With r²SCAN, we obtain for NaLiPbO3 (space group No. 12) a r2SCAN band gap without spin-orbit coupling of 1.96 eV.
With r²SCAN, we obtain for antifluorite Mg2C a r2SCAN band gap without spin-orbit coupling of 1.11 eV.
With r²SCAN, we obtain for C4H5N3O5 (space group No. 2) a r2SCAN band gap without spin-orbit coupling of 2.78 eV.
Calculations on Cu4HfSe4 (space group I-42m) with r²SCAN yield a r2SCAN band gap without spin-orbit coupling of 1.54 eV.